Simulation summary

SOGGA predicts that Sc4In2C (#139) (on the lattice of Sc4In2O) has a density of states within about 0.2 eV of the Fermi level of 1.046 states/eV per atom. PBEsol predicts that Sc2ZnAl (#123) (+2% biaxial strain in the (110) plane) has a density of states within about 0.2 eV of the Fermi level of 0.656 states/eV per atom, a mean Fermi velocity of 3.429 10⁵ m/s, an energy relative to the unstrained cell of 8.454 meV/atom and a mean in-plane stress, positive in tension of 3.513 GPa. vdW-DF-cx gives TaIrAl (#189) a density of states within about 0.2 eV of the Fermi level of 0.392 states/eV per atom. r2SCAN gives VGe (#198) a density of states within about 0.2 eV of the Fermi level of 0.483 states/eV per atom. r2SCAN gives NbCoIrSi2 (#119) a density of states within about 0.2 eV of the Fermi level of 0.401 states/eV per atom. optPBE-vdW predicts that SnGe2Pb2 (#44) has a density of states within about 0.2 eV of the Fermi level of 0.217 states/eV per atom. LDA predicts that Sc2GeSe (#166) has a density of states within about 0.2 eV of the Fermi level of 0.254 states/eV per atom and a mean Fermi velocity of 5.024 10⁵ m/s. rev-vdW-DF2 predicts that IrRh2 (#164) has a density of states within about 0.2 eV of the Fermi level of 1.165 states/eV per atom and a mean Fermi velocity of 5.409 10⁵ m/s. GAM gives TiMoGe4 (#12) a density of states within about 0.2 eV of the Fermi level of 0.323 states/eV per atom. PBEsol predicts that YCuAl (#189) has a density of states within about 0.2 eV of the Fermi level of 0.508 states/eV per atom. rMS-RPBEl predicts that Sc5Co4Ni (#123) (+2.4% uniaxial strain along [100], other dimensions held) has a density of states within about 0.2 eV of the Fermi level of 0.445 states/eV per atom, a spin polarisation near the Fermi level of 25.81 % and a largest spin moment on one atom of 1.047 μB. HSE06 predicts that Sc3PS2 (Immm) has a density of states within about 0.2 eV of the Fermi level of 0.334 states/eV per atom, a shear modulus (Hill average) of 70.69 GPa, a Young's modulus (Hill average) of 173.2 GPa, a Poisson's ratio (Hill average) of 0.225, a longitudinal speed of sound in a polycrystal of 7.481 km/s and a transverse speed of sound in a polycrystal of 4.456 km/s. revTPSS gives ZrVSe2Te2 (P2/m) (on the lattice of ZrHfSe2Te2) a density of states within about 0.2 eV of the Fermi level of 0.483 states/eV per atom, a spin polarisation near the Fermi level of 66.34 % and a largest spin moment on one atom of 1.509 μB. HSE12 predicts that Ta2Cu (I4/mcm) has a density of states within about 0.2 eV of the Fermi level of 0.424 states/eV per atom. r2SCAN gives ZrCuGa2 (#129) a density of states within about 0.2 eV of the Fermi level of 0.321 states/eV per atom. PBEsol gives L12 Ni3Sn (+1.6% uniaxial strain along [001]) a density of states within about 0.2 eV of the Fermi level of 0.687 states/eV per atom, a mean Fermi velocity of 1.485 10⁵ m/s, an energy relative to the unstrained cell of 1.711 meV/atom and a uniaxial stress, positive in tension of 2.855 GPa. LDA predicts that Ta2MoSi2 (#127) has a density of states within about 0.2 eV of the Fermi level of 0.569 states/eV per atom. r2SCAN gives Ta3Mo2 (#139) a density of states within about 0.2 eV of the Fermi level of 0.882 states/eV per atom, a Drude plasma energy (mean over directions) of 7.062 eV, a Drude plasma energy (in the basal plane) of 7.499 eV, a Drude plasma energy (along c) of 6.095 eV, a resistivity times mean free path, ρλ (mean over directions) of 6.735 10⁻¹⁶ Ω m² and a resistivity times mean free path, ρλ (in the basal plane) of 5.885 10⁻¹⁶ Ω m². PBEsol predicts that CrReNi8 (#83) has a density of states within about 0.2 eV of the Fermi level of 1.040 states/eV per atom, a shear modulus (Hill average) of 121.8 GPa, a Young's modulus (Hill average) of 316.6 GPa, an elastic constant C11 of 393.2 GPa, an elastic constant C12 of 179.6 GPa and an elastic constant C13 of 215.1 GPa. r2SCAN gives V2BC (#38) a density of states within about 0.2 eV of the Fermi level of 0.487 states/eV per atom and a mean Fermi velocity of 4.086 10⁵ m/s. HSE06 predicts that Ru2W2CN (#119) has a density of states within about 0.2 eV of the Fermi level of 0.694 states/eV per atom. PBEsol gives Sn7C (#25) a density of states within about 0.2 eV of the Fermi level of 0.222 states/eV per atom. WC gives TiTa2Cr (#123) a density of states within about 0.2 eV of the Fermi level of 1.526 states/eV per atom and a mean Fermi velocity of 3.426 10⁵ m/s. HSE12s gives CaZn (Pm-3m) a density of states within about 0.2 eV of the Fermi level of 0.630 states/eV per atom and a mean Fermi velocity of 7.308 10⁵ m/s.